Crystal, Space group, System, Functional, Remark, Result, observed
BiNbO8Si2, "I-4m2, no. 119", "(100) surface, 10.2 Å thin film", DFT (PBE), -, ionization potential 6.62 eV, -
S3SeW2, "Cm, no. 8", "2D slab, 3 ML", DFT-LDA, doubtful, ionization potential 4.78 eV, -
GaIn2Sb3, "Imm2, no. 44", "(100) surface, 9.0 Å thin film", AM05, -, electron affinity 3.64 eV, -
Pb2S2SeSn, "P3m1, no. 156", "(11-20) surface, 6.4 Å thin film", HSE06@PBE, -, ionization potential 4.64 eV, -
InBAl8As6Sb4, Pm, -, DFT (PBEsol), -, density 4.281 g/cm³; mean distance to the nearest neighbour 2.454 Å; lattice constant a 7.167 Å; lattice constant b 4.107 Å; lattice constant c 17.02 Å; β of the conventional cell 98.38 °, -
L10 FePt, "P4/mmm, no. 123", "Fe_Pt^{0} center, 32-site supercell", DFT (PBEsol), -, mean outward shift of the defect site's first shell of neighbours -0.030 Å; largest shift of a host atom 0.045 Å, -
CsLuS2, "P63/mmc, no. 194", "(11-20) surface, 5.9 Å thin film", PBEsol+D3, -, ionization potential 3.53 eV, -
CdTe2Zn, "R3m, no. 160", "(11-20) surface, 6.8 Å thin film", PW91, -, ionization potential 5.33 eV, -
NiPtSi2, "Pmn21, no. 31", "(100) surface, 7.0 Å thin film", DFT (PBE), -, work function 4.81 eV, -
BaO6SbSrV, "Pm, no. 6", -, r2SCAN meta-GGA, doubtful: it includes the strain energy of another functional's geometry, energy of formation -2.48 eV per atom, -
6R-TaS2, R3m, "sheet, 2 layers", PBE+D3(BJ), -, theoretical band gap 0.00 eV, -
Nb, -, "V_Nb^{0} center, 32-site supercell", r2SCAN meta-GGA, -, density of states within about 0.4 eV of the Fermi level 1.189 states/eV per atom, -
2H-CuScO2, P63/mmc, "neutral Cu vacancy, 32-atom cell", DFT (PBE), doubtful, net spin moment of the cell 0.475 μB; largest spin moment on one atom 0.137 μB, -
Ge2N4Sn, "P21/m, no. 11", -, r2SCAN meta-GGA, -, shear modulus (Hill average) 60.86 GPa; Young's modulus (Hill average) 163.2 GPa; highest zone-centre vibration of the computed cell 905.4 cm⁻¹; energy of mixing from Sn3N4 and Ge3N4 in the P63/m structure 38.39 meV/atom, -
SrSO3, P21/m, "neutral O vacancy (site 1 of 2), 30-atom cell, from the pure elements", r2SCAN meta-GGA, -, defect formation energy 3.71 eV, -
Br3CuGaI, "Cm, no. 8", -, DFT-LDA, doubtful: it includes the strain energy of another functional's geometry, energy of formation -0.76 eV per atom, -
Al4AsP3, "Cm, no. 8", "(010) surface, 7.9 Å thin film", HSE06@PBE, -, ionization potential 6.09 eV, -
NW, "P3m1, no. 156", "O_N center, +1.2% (0001) epitaxial strain, dopant fraction 1/18", optB86b-vdW, doubtful: it includes the strain energy of another functional's geometry, substitution energy -0.45 eV, -
GeO8SiSnTi, "P1, no. 1", -, r²SCAN+D3(BJ)-ATM, doubtful: it includes the strain energy of another functional's geometry, energy of formation -2.34 eV per atom, -
NiIrSi2, Pmn21, "(100) surface, 5.2 Å film", r2SCAN meta-GGA, -, mean distance to the nearest neighbour 2.289 Å; distance between the film's outermost nuclei 3.390 Å; shortest distance between two atoms 2.243 Å, -
ilmenite-type MgGeO3, R-3, -, DFT-LDA, -, mean electron mass 0.35 electron masses, -
GeSb2Se4, "R3m, no. 160", "2D slab, 2 ML", DFT-LDA, -, cleavage energy 0.37 J/m², -
zinc-blende GeSi, "F-43m, no. 216", "V_Si^{0} center, 54-atom supercell, Si-rich conditions", DFT (PBEsol), doubtful, defect formation energy 2.06 eV, -
GaGe2V, "P3m1, no. 156", -, DFT (PBEsol), -, energy of formation 0.11 eV per atom, -
BaCa2F8Sr, "P2/m, no. 10", -, SevenNet-0+D3(BJ) (machine-learned potential), -, shear modulus (Hill average) 27.08 GPa; Young's modulus (Hill average) 72.01 GPa; highest zone-centre vibration of the computed cell 350.7 cm⁻¹; energy of mixing from BaCaF4 and SrCaF4 in the R-3m structure 5.188 meV/atom; Poisson's ratio (Hill average) 0.330; longitudinal speed of sound in a polycrystal 5.186 km/s, -
MoReS4, "Pmmn, no. 59", "2D slab, 1-layer-thick film", PET-OMat-S (machine-learned potential), doubtful: it includes the strain energy of another functional's geometry, energy of formation -0.63 eV per atom, -
Sr, "Fm-3m, no. 225", -, DFT (PBE), -, Poisson's ratio (Hill average) 0.282; longitudinal speed of sound in a polycrystal 2.752 km/s; transverse speed of sound in a polycrystal 1.515 km/s; elastic Debye temperature 132.4 K, "Poisson's ratio 0.28 (fcc, polycrystal, derived from measured elastic moduli), longitudinal speed of sound 2780 m/s, or 2.78 km/s (α (Cu type, fcc)), transverse speed of sound 1520 m/s, Debye temperature 147 K (low temperature)"
C5Si4Sn, "R3m, no. 160", "Bi_Si center (site 3 of 4), substituted fraction x = 1/16", DFT (PBEsol), doubtful, substitution energy 5.30 eV, -
CdMgO3Zn, "Imm2, no. 44", "(100) surface, 8.3 Å thin film", DFT (PBEsol), -, ionization potential 5.54 eV, -
Ag, -, "(111) surface, 9.4 Å thin film", DFT (PBEsol), -, mean distance to the nearest neighbour 2.847 Å; distance between the film's outermost nuclei 6.971 Å; shortest distance between two atoms 2.847 Å, -
HfMoO5, Cm, -, DFT (PBEsol), -, mean electron mass 1.04 electron masses, -
Cr3Si-type Mo3Pt, -, "V_Pt^{0} center, 32-site supercell", DFT (PBEsol), -, mean outward shift of the defect site's first shell of neighbours -0.067 Å; largest shift of a host atom 0.067 Å, -